First-principles data

DFT (r2SCAN) run on Pb2ZnSi2O7 [P-421m] finished: electronic part of the relative permittivity (εel) = 3.74, minimum optical phonon frequency at q = 0 = 35 cm⁻¹, maximum zone-center phonon frequency with LO-TO splitting = 1068 cm⁻¹
r2SCAN+rVV10 run on SnS [R3, no. 146] finished: ρ = 4.74 g/cm³, decomposition energy (negative if stable) = 53 meV/atom, cohesive energy of the solid = 3.74 eV/atom [measured: SnS (Pnma): cohesive energy = 682 kJ/mol (heats of formation); SnS (herzenbergite, GeS type, Pnma): density = 5.197 g/cm³ (298 K, X-ray diffraction)]